Relaxed structures from a DFT study of an O vacancy near the interface of orthorhombic Hf0.5Zr0.5O2(100) on amorphous Al2O3

They can include metastable forms and reference structures, such as a clean host or a free molecule. Learned potentials proposed many of the starting structures, and made any amorphous part.

A periodic cell (Al54Hf25O180Zr25, charge +1, net moment 1 μB), relaxed in r2SCAN:
284
Lattice="11.3069 0 0 0.0483 11.343 0 0 0 24.4208" pbc="T T T"
O 6.224 1.46 0.099
O 1.388 3.415 0.146
O 4.737 4.584 0.137
O 8.469 6.153 0.052
O 3.7 8.091 0.092
O 4.457 10.717 0.09
O 10.173 10.158 0.341
O 8.933 2.141 0.418
O 6.534 8.493 0.38
O 11.016 6.45 0.523
O 1.83 10.982 0.522
Zr 6.41 10.923 0.963
Zr 1.9 1.665 1.131
Zr 8.814 4.302 1.095
Zr 4.084 6.348 1.165
Zr 11.041 8.374 1.16
Hf 5.563 2.962 1.438
Hf 1.005 5.07 1.413
Hf 9.873 0.63 1.529
Hf 7.802 7.412 1.547
Hf 3.24 9.687 1.464
O 3.789 1.839 1.779
O 6.051 6.226 1.883
O 8.185 10.885 1.937
O 10.6 3.966 2.003
O 1.529 8.533 2.026
O 0.417 1.148 2.486
O 7.307 3.42 2.509
O 2.763 5.649 2.518
O 5.076 10.188 2.497
O 9.576 7.941 2.598
O 6.053 1.227 2.719
O 8.419 5.704 2.749
O 3.851 7.982 2.742
O 1.613 3.417 2.766
O 10.585 10.312 2.846
O 4.863 4.048 3.087
O 0.384 6.291 3.139
O 2.645 10.917 3.103
O 9.372 1.747 3.2
O 7.166 8.566 3.2
Zr 4.345 0.628 3.736
Zr 6.607 5.174 3.736
Zr 11.13 2.903 3.766
Zr 2.069 7.435 3.8
Zr 8.864 9.713 3.802
Hf 7.551 1.868 4.083
Hf 3.072 4.09 4.101
Hf 9.895 6.394 4.128
Hf 5.343 8.664 4.087
Hf 0.81 10.922 4.093
O 3.183 2.035 4.593
O 9.992 4.34 4.646
O 5.42 6.592 4.571
O 0.919 8.875 4.633
O 7.711 11.148 4.638
O 0.138 1.298 5.123
O 6.921 3.596 5.118
O 2.42 5.826 5.115
O 4.691 10.405 5.131
O 9.216 8.133 5.178
O 8.094 5.87 5.346
O 5.805 1.326 5.38
O 1.319 3.559 5.4
O 3.567 8.133 5.378
O 10.362 10.399 5.428
O 8.82 2.045 5.827
O 4.337 4.286 5.807
O 11.147 6.587 5.829
O 6.588 8.847 5.831
O 2.096 11.094 5.824
Zr 1.952 1.8 6.411
Zr 8.736 4.118 6.397
Zr 4.232 6.368 6.385
Zr 11.008 8.659 6.437
Zr 6.504 10.919 6.413
Hf 9.973 0.647 6.733
Hf 5.493 2.898 6.737
Hf 0.974 5.146 6.732
Hf 7.777 7.441 6.725
Hf 3.271 9.704 6.75
O 6.084 6.253 7.21
O 3.788 1.731 7.292
O 10.578 3.992 7.29
O 1.551 8.593 7.291
O 8.322 10.825 7.309
O 0.458 1.127 7.733
O 7.261 3.426 7.741
O 2.752 5.674 7.699
O 9.545 7.96 7.801
O 5.054 10.214 7.816
O 6.149 1.167 8.045
O 8.458 5.69 7.981
O 3.915 7.967 8.003
O 10.656 10.225 8.032
O 1.617 3.408 8.06
O 9.401 1.774 8.488
O 4.899 3.99 8.483
O 0.393 6.286 8.462
O 7.173 8.514 8.465
O 2.691 10.823 8.499
Zr 6.632 5.173 9.011
Zr 2.139 7.39 9.017
Zr 4.395 0.595 9.065
Zr 11.113 2.881 9.061
Zr 8.851 9.724 9.103
Hf 0.834 10.833 9.306
Hf 7.609 1.862 9.427
Hf 3.109 4.012 9.377
Hf 9.897 6.403 9.365
Hf 5.392 8.592 9.416
O 5.381 6.547 9.822
O 3.191 1.977 9.945
O 0.94 8.82 9.911
O 10.065 4.374 10.001
O 7.71 11.185 9.977
O 2.461 5.738 10.248
O 0.198 1.204 10.311
O 7.025 3.601 10.348
O 9.314 8.125 10.434
O 4.745 10.345 10.526
O 8.07 5.902 10.55
O 10.313 10.451 10.638
O 5.74 1.363 10.741
O 1.31 3.492 10.74
O 3.535 8.072 10.676
O 6.794 8.908 11.016
O 8.887 2.025 11.179
O 4.372 4.235 11.229
O 11.136 6.613 11.189
O 2.109 10.922 11.203
Zr 1.874 1.564 11.554
Zr 8.625 4.173 11.669
Zr 4.113 6.28 11.651
Zr 11.077 8.768 11.657
Zr 6.522 10.877 11.729
Hf 0.803 5.059 11.917
Hf 7.892 7.433 11.969
Hf 3.402 9.551 12.126
Hf 10.006 0.62 12.185
Hf 5.333 2.751 12.242
O 5.921 6.845 12.348
O 10.455 4.121 12.675
O 8.453 10.683 12.706
O 3.426 1.981 12.779
O 2.368 5.919 12.755
O 1.52 8.54 12.799
O 0.377 1.643 12.956
O 7.095 3.413 12.992
O 8.337 5.723 13.111
O 9.691 8.093 13.135
O 11.124 10.363 13.127
O 5.213 9.808 13.199
O 6.136 0.94 13.256
O 3.828 7.713 13.451
O 7.399 8.272 13.842
O 9.403 1.976 13.938
O 1.366 3.867 13.94
Al 5.641 7.806 13.903
O 2.881 10.453 13.916
Al 10.951 2.978 13.972
O 4.426 3.814 14.146
Al 2.125 7.163 14.062
Al 8.686 9.521 14.085
Al 2.902 2.913 14.205
Al 1.211 9.922 14.201
Al 7.888 2.728 14.396
O 0.326 6.365 14.471
Al 7.69 5.739 14.748
Al 10.199 7.362 14.734
O 5.945 6.095 14.808
Al 6.401 0.357 14.89
Al 4.224 9.949 15.023
Al 4.502 5.174 15.228
O 1.586 8.423 15.298
O 7.8 10.585 15.262
O 8.076 4.148 15.45
Al 0.967 4.957 15.422
O 2.78 5.813 15.391
O 10.042 9.057 15.408
O 5.286 8.528 15.504
O 6.948 1.858 15.569
O 2.393 2.107 15.579
O 10.793 3.874 15.615
O 0.797 10.981 15.644
O 8.938 6.601 15.73
O 5.076 11.305 15.85
Al 1.696 0.896 16.515
O 3.244 9.918 16.545
Al 11.028 9.971 16.585
Al 9.358 3.989 16.684
O 4.484 4.89 16.989
Al 6.133 8.136 17.008
Al 2.209 8.627 16.96
Al 8.229 10.31 16.951
O 1.169 5.228 17.238
Al 7.299 1.999 17.27
O 9.055 2.335 17.315
O 7.876 8.629 17.314
O 9.828 10.918 17.431
Al 2.933 5.656 17.479
O 6.671 6.459 17.453
Al 4.35 10.948 17.53
Al 8.571 6.881 17.599
O 0.498 1.406 17.737
O 7.287 0.276 17.76
O 3.089 7.377 17.795
O 0.707 9.156 17.813
O 2.824 0.631 17.875
Al 5.947 4.894 18.001
O 8.932 5.088 18.008
O 5.351 9.36 17.966
O 6.436 3.215 18.099
Al 10.14 1.208 18.19
O 10.305 7.135 18.264
Al 0.211 5.844 18.604
O 5.066 0.156 19.085
Al 1.665 1.109 19.171
O 3.115 5.348 19.309
Al 11.325 8.327 19.297
Al 6.949 0.017 19.479
O 1.194 6.994 19.503
O 1.679 2.863 19.742
Al 5.02 9.221 19.666
O 10.219 2.088 19.765
O 10.819 4.733 19.77
O 5.848 4.958 19.792
Al 3.041 7.249 19.767
O 3.225 9.208 19.848
O 7.878 6.795 19.882
O 0.555 11.194 19.944
O 8.807 0.129 20.005
Al 9.002 5.13 19.972
O 4.964 7.471 19.967
O 9.797 8.888 20.139
Al 3.077 3.872 20.234
O 6.839 1.551 20.327
O 4.459 2.796 20.262
Al 6.303 3.288 20.328
O 8.138 3.652 20.302
Al 0.078 3.207 20.397
O 6.515 9.937 20.406
O 2.765 0.567 20.531
Al 4.455 1.052 20.459
Al 6.235 6.455 20.539
Al 8.623 1.927 20.617
Al 10.294 10.574 20.628
Al 2.057 10.259 20.723
O 0.809 8.965 20.936
Al 8.908 7.67 21.179
O 9.292 5.95 21.599
O 2.95 7.195 21.824
O 2.581 4.281 21.948
O 5.025 0.285 21.99
O 0.228 2.787 22.11
Al 6.316 10.293 22.131
O 6.269 3.31 22.198
O 7.745 8.577 22.216
O 8.795 1.972 22.375
O 6.132 6.241 22.423
Al 0.376 8.057 22.366
O 5.222 8.896 22.445
O 2.745 10.127 22.42
O 10.348 10.608 22.383
O 0.471 6.288 22.452
Al 2.137 5.864 22.673
O 9.962 8.007 22.799
Al 3.53 8.565 22.808
Al 1.805 2.977 22.905
Al 3.643 0.138 23.122
Al 6.462 7.852 23.178
Al 5.982 4.649 23.279
Al 10.044 6 23.278
Al 9.039 9.602 23.329
O 2.754 1.609 23.393
Al 7.39 2.319 23.442
Al 10.21 2.471 23.399
O 7.487 10.696 23.447
O 9.995 4.226 23.76
O 0.87 8.926 23.789
Al 0.352 10.712 23.793
O 11.194 1.137 24.225
O 7.085 3.843 24.416
O 2.374 5.83 24.409

A periodic cell (Al54Hf25O180Zr25, charge +2), relaxed in HSE06:
284
Lattice="11.3069 0 0 0.0483 11.343 0 0 0 24.4208" pbc="T T T"
O 6.224 1.494 0.099
O 4.753 4.632 0.14
O 8.495 6.206 0.113
O 3.745 8.078 0.104
O 4.463 10.733 0.088
O 1.347 3.382 0.158
O 6.782 8.547 0.318
O 10.071 10.044 0.322
O 8.944 2.169 0.454
O 11.037 6.456 0.518
O 1.811 10.971 0.525
Zr 6.404 10.983 0.963
Zr 1.893 1.638 1.131
Zr 8.808 4.284 1.115
Zr 4.033 6.333 1.169
Zr 11.124 8.322 1.217
Hf 5.548 2.976 1.446
Hf 0.987 5.047 1.42
Hf 9.858 0.612 1.54
Hf 3.263 9.699 1.469
Hf 7.672 7.327 1.622
O 3.768 1.865 1.773
O 5.992 6.252 1.933
O 8.16 10.899 1.942
O 1.565 8.564 2.038
O 10.573 4.017 2.05
O 0.406 1.151 2.487
O 7.282 3.421 2.514
O 2.723 5.655 2.525
O 9.488 7.968 2.454
O 5.085 10.194 2.483
O 6.029 1.232 2.711
O 1.579 3.426 2.785
O 8.365 5.676 2.796
O 3.841 7.985 2.754
O 10.58 10.299 2.833
O 4.846 4.065 3.086
O 0.352 6.412 3.081
O 2.654 10.943 3.087
O 9.37 1.753 3.188
O 7.143 8.57 3.209
Zr 4.338 0.625 3.747
Zr 11.119 2.888 3.783
Zr 6.573 5.13 3.804
Zr 2.08 7.438 3.822
Zr 8.85 9.7 3.779
Hf 7.55 1.845 4.089
Hf 3.057 4.08 4.116
Hf 9.889 6.37 4.121
Hf 5.328 8.661 4.109
Hf 0.809 10.92 4.097
O 3.2 2.037 4.602
O 5.434 6.595 4.596
O 0.944 8.884 4.635
O 7.726 11.137 4.636
O 10.023 4.353 4.666
O 0.141 1.294 5.117
O 6.923 3.573 5.122
O 2.412 5.825 5.107
O 9.226 8.116 5.117
O 4.688 10.404 5.124
O 5.816 1.308 5.383
O 1.327 3.545 5.412
O 8.096 5.846 5.369
O 3.57 8.122 5.388
O 10.367 10.385 5.419
O 8.838 2.054 5.807
O 4.356 4.303 5.793
O 11.155 6.595 5.802
O 6.597 8.859 5.827
O 2.104 11.107 5.81
Zr 1.946 1.791 6.422
Zr 8.737 4.105 6.416
Zr 4.228 6.362 6.401
Zr 11.004 8.651 6.427
Zr 6.501 10.908 6.42
Hf 9.966 0.636 6.734
Hf 5.48 2.885 6.75
Hf 0.962 5.144 6.739
Hf 7.765 7.432 6.727
Hf 3.257 9.705 6.761
O 6.072 6.272 7.222
O 3.775 1.743 7.3
O 10.569 4.008 7.301
O 1.532 8.611 7.295
O 8.31 10.841 7.313
O 0.45 1.13 7.719
O 7.252 3.429 7.727
O 2.74 5.684 7.686
O 9.536 7.963 7.769
O 5.046 10.221 7.804
O 8.443 5.69 7.985
O 3.896 7.971 8.007
O 10.641 10.224 8.028
O 6.132 1.168 8.05
O 1.604 3.411 8.066
O 0.391 6.304 8.446
O 9.401 1.788 8.471
O 4.897 4.003 8.473
O 7.176 8.528 8.456
O 2.688 10.836 8.488
Zr 6.63 5.165 9.012
Zr 2.131 7.387 9.016
Zr 4.39 0.587 9.071
Zr 11.108 2.876 9.06
Zr 8.847 9.718 9.1
Hf 0.828 10.822 9.306
Hf 7.612 1.848 9.431
Hf 3.109 4.001 9.386
Hf 9.894 6.395 9.365
Hf 5.392 8.581 9.418
O 5.394 6.543 9.824
O 0.95 8.819 9.919
O 3.204 1.973 9.953
O 10.083 4.375 10.001
O 7.723 11.176 9.984
O 2.471 5.741 10.235
O 0.211 1.207 10.288
O 7.049 3.601 10.323
O 9.313 8.125 10.419
O 8.078 5.893 10.546
O 4.749 10.343 10.513
O 10.322 10.443 10.635
O 5.749 1.354 10.743
O 1.317 3.491 10.736
O 3.543 8.065 10.67
O 6.793 8.909 11.008
O 8.898 2.027 11.165
O 4.379 4.239 11.227
O 11.139 6.62 11.175
O 2.114 10.934 11.196
Zr 1.863 1.564 11.546
Zr 4.109 6.28 11.644
Zr 8.622 4.163 11.66
Zr 11.072 8.764 11.653
Zr 6.515 10.867 11.726
Hf 0.796 5.059 11.909
Hf 7.88 7.425 11.962
Hf 3.392 9.544 12.123
Hf 9.996 0.613 12.191
Hf 5.313 2.736 12.252
O 5.908 6.849 12.342
O 10.446 4.131 12.662
O 2.365 5.919 12.742
O 8.441 10.681 12.71
O 3.402 1.99 12.773
O 1.512 8.54 12.791
O 0.365 1.65 12.935
O 7.093 3.393 12.971
O 8.32 5.714 13.095
O 9.685 8.092 13.125
O 11.122 10.357 13.118
O 5.208 9.797 13.18
O 6.12 0.924 13.251
O 3.819 7.709 13.441
O 7.398 8.256 13.84
O 9.399 1.984 13.926
O 1.354 3.87 13.934
Al 5.632 7.807 13.894
O 2.878 10.439 13.913
Al 10.943 2.989 13.956
O 4.416 3.807 14.146
Al 2.117 7.16 14.052
Al 8.675 9.515 14.084
Al 2.888 2.916 14.203
Al 1.207 9.914 14.198
Al 7.883 2.73 14.386
O 0.322 6.371 14.465
Al 7.678 5.749 14.732
Al 10.195 7.365 14.724
O 5.933 6.094 14.802
Al 6.398 0.351 14.886
Al 4.22 9.938 15.019
Al 4.493 5.171 15.224
O 1.582 8.419 15.291
O 7.795 10.58 15.266
O 8.056 4.155 15.434
Al 0.958 4.962 15.415
O 2.77 5.803 15.389
O 10.036 9.056 15.404
O 5.288 8.528 15.497
O 6.95 1.853 15.562
O 2.386 2.102 15.571
O 10.782 3.888 15.597
O 0.798 10.971 15.647
O 8.94 6.594 15.722
O 5.073 11.294 15.843
Al 1.703 0.889 16.507
O 3.246 9.903 16.544
Al 11.029 9.962 16.584
Al 9.346 4.015 16.656
O 4.483 4.897 16.986
Al 6.142 8.143 16.996
Al 2.204 8.616 16.953
Al 8.235 10.315 16.951
O 1.158 5.224 17.236
Al 7.301 2.009 17.261
O 9.057 2.356 17.283
O 7.883 8.633 17.313
O 9.837 10.926 17.435
Al 2.923 5.646 17.475
O 6.674 6.468 17.453
Al 4.349 10.944 17.519
Al 8.575 6.877 17.589
O 0.513 1.414 17.73
O 7.314 0.29 17.773
O 3.073 7.365 17.8
O 0.699 9.131 17.807
O 2.818 0.614 17.869
Al 5.949 4.899 17.991
O 8.926 5.088 18.002
O 5.354 9.359 17.963
Al 10.152 1.24 18.13
O 6.441 3.22 18.101
O 10.299 7.118 18.288
Al 0.205 5.825 18.612
O 5.066 0.186 19.055
Al 1.664 1.083 19.168
O 3.1 5.329 19.309
Al 11.335 8.31 19.303
Al 6.926 0.021 19.48
O 1.188 6.972 19.516
Al 5.004 9.198 19.652
O 10.194 2.037 19.751
O 1.66 2.829 19.769
O 10.809 4.699 19.769
O 5.85 4.958 19.782
Al 3.032 7.229 19.761
O 7.881 6.787 19.892
O 3.219 9.184 19.852
O 0.565 11.163 19.931
Al 9 5.122 19.969
O 4.958 7.458 19.975
O 8.753 0.093 20.091
Al 3.05 3.857 20.241
O 9.82 8.882 20.15
O 6.816 1.554 20.339
O 4.444 2.799 20.27
Al 6.296 3.29 20.31
O 8.139 3.642 20.31
Al 4.447 1.052 20.443
Al 0.049 3.166 20.398
O 6.455 9.951 20.407
O 2.764 0.54 20.532
Al 6.239 6.45 20.529
Al 8.601 1.904 20.629
Al 10.296 10.583 20.6
Al 2.058 10.233 20.73
O 0.817 8.942 20.96
Al 8.916 7.667 21.164
O 9.303 5.962 21.605
O 2.971 7.168 21.843
O 4.999 0.305 21.994
O 2.537 4.267 21.957
O 0.186 2.766 22.122
Al 6.288 10.33 22.124
O 6.255 3.339 22.197
O 7.774 8.635 22.164
O 8.772 1.986 22.394
O 6.176 6.266 22.422
Al 0.342 8.071 22.393
O 2.755 10.091 22.43
O 10.383 10.623 22.363
O 0.457 6.31 22.468
O 5.249 8.902 22.483
Al 2.118 5.86 22.673
O 9.925 8.027 22.85
Al 3.558 8.54 22.808
Al 1.766 2.961 22.909
Al 3.617 0.13 23.114
Al 6.527 7.88 23.143
Al 9.037 9.696 23.209
Al 5.988 4.681 23.274
Al 10.041 6.007 23.291
O 2.71 1.59 23.404
Al 7.352 2.36 23.413
Al 10.183 2.47 23.425
O 7.482 10.742 23.417
O 9.977 4.238 23.788
O 0.849 8.91 23.833
Al 0.312 10.675 23.822
O 11.138 1.083 24.248
O 7.089 3.874 24.411
O 2.362 5.81 24.414

A periodic cell (Al54Hf25O180Zr25, charge +2), relaxed in HSE06:
284
Lattice="11.3069 0 0 0.0483 11.343 0 0 0 24.4208" pbc="T T T"
O 2.321 5.799 0.009
O 6.233 1.462 0.097
O 1.315 3.365 0.138
O 4.771 4.657 0.13
O 3.734 8.049 0.141
O 4.453 10.725 0.106
O 10.073 10.027 0.329
O 6.765 8.742 0.407
O 9.022 2.216 0.528
O 10.868 6.421 0.499
O 1.8 10.964 0.528
Zr 6.431 10.881 0.911
Zr 1.882 1.623 1.115
Zr 8.793 4.236 1.116
Zr 4.021 6.314 1.187
Zr 11.104 8.298 1.219
Hf 5.544 2.941 1.435
Hf 0.955 5.041 1.415
Hf 3.256 9.688 1.469
Hf 9.865 0.61 1.556
Hf 7.627 7.42 1.655
O 3.75 1.883 1.756
O 10.555 4.006 2.037
O 5.965 6.321 1.963
O 1.542 8.562 2.037
O 8.157 10.935 1.974
O 0.408 1.161 2.492
O 7.278 3.432 2.495
O 2.685 5.662 2.531
O 9.46 8.002 2.465
O 5.071 10.194 2.501
O 6 1.275 2.746
O 8.366 5.701 2.705
O 1.556 3.449 2.775
O 3.812 7.99 2.778
O 10.581 10.31 2.845
O 0.311 6.445 3.022
O 4.834 4.1 3.051
O 2.642 10.947 3.083
O 9.37 1.755 3.212
O 7.126 8.619 3.253
Zr 4.33 0.623 3.748
Zr 11.109 2.89 3.789
Zr 6.562 5.148 3.775
Zr 2.057 7.444 3.821
Zr 8.85 9.734 3.8
Hf 7.538 1.849 4.092
Hf 3.049 4.087 4.104
Hf 9.866 6.39 4.107
Hf 5.298 8.676 4.121
Hf 0.811 10.929 4.1
O 3.188 2.046 4.591
O 10.007 4.372 4.642
O 5.425 6.598 4.6
O 0.932 8.895 4.638
O 7.72 11.157 4.662
O 0.135 1.302 5.12
O 6.91 3.588 5.103
O 2.397 5.828 5.1
O 9.215 8.13 5.122
O 4.671 10.416 5.14
O 8.081 5.864 5.33
O 5.808 1.315 5.4
O 1.315 3.553 5.404
O 3.554 8.127 5.398
O 10.354 10.396 5.426
O 8.831 2.075 5.815
O 4.341 4.306 5.784
O 11.152 6.605 5.772
O 6.574 8.869 5.845
O 2.097 11.117 5.814
Zr 1.939 1.801 6.419
Zr 8.723 4.119 6.401
Zr 4.22 6.366 6.398
Zr 10.994 8.66 6.428
Zr 6.49 10.918 6.434
Hf 9.955 0.649 6.738
Hf 5.469 2.896 6.746
Hf 0.952 5.153 6.729
Hf 7.752 7.444 6.722
Hf 3.248 9.713 6.768
O 6.065 6.276 7.217
O 3.765 1.753 7.302
O 10.557 4.017 7.287
O 1.521 8.621 7.297
O 8.301 10.854 7.324
O 0.442 1.14 7.718
O 7.242 3.441 7.715
O 2.728 5.692 7.679
O 9.527 7.97 7.767
O 5.037 10.228 7.817
O 8.436 5.699 7.969
O 3.888 7.977 8.008
O 10.631 10.232 8.031
O 6.122 1.179 8.06
O 1.594 3.422 8.059
O 0.379 6.315 8.433
O 9.394 1.797 8.475
O 4.888 4.015 8.469
O 7.171 8.532 8.457
O 2.68 10.845 8.492
Zr 6.625 5.172 9.005
Zr 2.122 7.393 9.012
Zr 4.382 0.595 9.078
Zr 11.101 2.885 9.055
Zr 8.839 9.725 9.104
Hf 0.82 10.829 9.306
Hf 7.606 1.852 9.433
Hf 3.101 4.006 9.382
Hf 9.886 6.402 9.359
Hf 5.386 8.589 9.419
O 5.387 6.549 9.818
O 0.945 8.826 9.919
O 3.195 1.982 9.953
O 10.075 4.382 9.995
O 7.718 11.184 9.991
O 2.465 5.747 10.229
O 0.204 1.216 10.285
O 7.046 3.608 10.317
O 9.31 8.13 10.419
O 8.073 5.899 10.539
O 4.743 10.35 10.518
O 10.316 10.45 10.639
O 1.309 3.498 10.732
O 3.537 8.071 10.666
O 5.741 1.359 10.751
O 6.792 8.918 11.007
O 8.891 2.033 11.169
O 4.373 4.243 11.225
O 11.135 6.625 11.167
O 2.106 10.941 11.196
Zr 1.854 1.571 11.544
Zr 4.105 6.286 11.637
Zr 8.615 4.167 11.658
Zr 11.069 8.769 11.655
Zr 6.509 10.874 11.732
Hf 0.789 5.065 11.905
Hf 7.879 7.43 11.959
Hf 3.386 9.549 12.119
Hf 9.987 0.616 12.194
Hf 5.304 2.744 12.257
O 5.907 6.855 12.331
O 10.443 4.135 12.66
O 2.362 5.918 12.737
O 8.437 10.682 12.716
O 3.397 1.986 12.772
O 1.509 8.543 12.789
O 0.357 1.652 12.934
O 7.088 3.399 12.97
O 8.317 5.718 13.091
O 9.685 8.093 13.128
O 11.119 10.361 13.123
O 5.204 9.803 13.176
O 6.128 0.931 13.262
O 3.817 7.709 13.428
O 7.396 8.258 13.839
O 9.392 1.988 13.927
O 1.353 3.862 13.938
Al 5.629 7.807 13.883
O 2.878 10.441 13.912
Al 10.937 2.992 13.955
Al 2.119 7.16 14.047
O 4.417 3.799 14.14
Al 8.678 9.514 14.088
Al 2.886 2.908 14.206
Al 1.207 9.916 14.2
Al 7.872 2.729 14.387
O 0.326 6.37 14.461
Al 7.678 5.755 14.731
Al 10.199 7.365 14.727
O 5.93 6.094 14.787
Al 6.406 0.351 14.894
Al 4.221 9.942 15.016
Al 4.496 5.167 15.214
O 1.589 8.417 15.287
O 7.803 10.579 15.276
O 8.047 4.157 15.431
Al 0.961 4.96 15.411
O 2.775 5.796 15.379
O 10.043 9.057 15.408
O 5.284 8.525 15.482
O 6.958 1.849 15.579
O 2.402 2.091 15.578
O 10.777 3.893 15.593
O 8.947 6.589 15.723
O 0.805 10.972 15.654
O 5.08 11.291 15.847
Al 1.728 0.878 16.52
O 3.245 9.907 16.541
Al 9.341 4.021 16.648
Al 11.037 9.961 16.588
Al 2.216 8.606 16.948
O 4.494 4.882 16.973
Al 6.154 8.134 16.97
Al 8.245 10.313 16.961
O 1.168 5.21 17.229
Al 7.314 1.995 17.279
O 9.069 2.361 17.282
O 7.893 8.628 17.308
O 6.68 6.462 17.423
O 9.85 10.931 17.444
Al 2.933 5.626 17.469
Al 4.363 10.927 17.523
Al 8.573 6.878 17.602
O 0.543 1.409 17.746
O 7.331 0.28 17.802
O 3.079 7.345 17.785
O 0.709 9.12 17.801
O 2.848 0.613 17.885
O 5.362 9.344 17.93
Al 5.961 4.898 17.977
O 8.902 5.082 17.999
Al 10.177 1.252 18.115
O 6.448 3.209 18.117
O 10.31 7.096 18.297
Al 0.226 5.811 18.613
O 5.079 0.11 19.087
Al 1.701 1.062 19.194
O 3.105 5.3 19.3
Al 0.054 8.302 19.298
O 1.207 6.957 19.516
Al 7 11.322 19.515
Al 5.014 9.198 19.619
O 10.812 4.664 19.733
Al 3.055 7.215 19.747
O 10.189 2.004 19.758
O 1.665 2.799 19.805
O 5.862 4.963 19.761
O 3.228 9.17 19.813
Al 9.001 5.11 19.935
O 7.875 6.813 19.862
O 4.952 7.453 19.946
O 0.605 11.156 19.945
O 9.85 8.905 20.113
O 8.749 0.07 20.155
O 4.452 2.761 20.242
Al 3.066 3.83 20.242
O 6.811 1.539 20.334
Al 6.294 3.283 20.26
O 8.145 3.629 20.317
Al 0.043 3.144 20.395
O 6.489 9.871 20.395
Al 4.504 1.013 20.475
Al 6.235 6.459 20.529
O 2.808 0.514 20.567
Al 8.598 1.886 20.649
Al 10.33 10.591 20.601
Al 2.107 10.202 20.745
O 0.851 8.929 20.953
Al 8.941 7.693 21.109
O 9.345 5.982 21.527
O 3.011 7.136 21.855
O 5.066 0.203 21.999
O 2.557 4.235 21.963
O 0.153 2.791 22.135
Al 6.375 10.157 22.14
O 6.197 3.32 22.166
O 7.838 8.653 22.186
O 8.742 1.988 22.425
O 6.2 6.218 22.361
Al 0.413 8.065 22.391
O 2.848 10.005 22.426
O 10.435 10.621 22.363
O 0.498 6.295 22.461
O 5.4 8.737 22.591
Al 2.154 5.831 22.677
O 9.987 8.017 22.786
Al 3.693 8.471 22.823
Al 1.76 2.927 22.895
Al 3.655 0.089 23.093
Al 5.995 4.684 23.247
Al 10.079 6.049 23.187
Al 9.086 9.705 23.193
Al 7.243 2.332 23.325
Al 6.809 7.694 23.301
O 2.71 1.55 23.378
Al 10.156 2.497 23.444
O 7.545 10.757 23.397
O 9.86 4.31 23.752
Al 0.316 10.667 23.839
O 0.849 8.895 23.857
O 11.127 1.076 24.245
O 8.095 6.57 24.266
O 7.095 3.842 24.371
